{"compound": "Nb3Zn", "space_group": "Pm-3m", "method": "DFT (r2SCAN)", "small-sphere absorption in water over the 400–700 nm range [μm²/μm³]": 9.6, "small-sphere absorption in water over the 700–1350 nm range [μm²/μm³]": 4.9}
{"compound": "IrNi3Zn4", "space_group": "Pmmm", "method": "DFT (r2SCAN)", "small-sphere absorption in water over the 400–700 nm range [μm²/μm³]": 22, "small-sphere absorption in water over the 700–1350 nm range [μm²/μm³]": 5.1}
{"compound": "Ca2GaGeAs", "space_group": "P21/m", "method": "r2SCAN+rVV10", "small-sphere absorption in water over the 400–700 nm range [μm²/μm³]": 12, "small-sphere absorption in water over the 700–1350 nm range [μm²/μm³]": 2.7}
{"compound": "BaCuSn2", "space_group": "Cmcm", "method": "DFT (r2SCAN)", "small-sphere absorption in water over the 400–700 nm range [μm²/μm³]": 18, "small-sphere absorption in water over the 700–1350 nm range [μm²/μm³]": 7.9}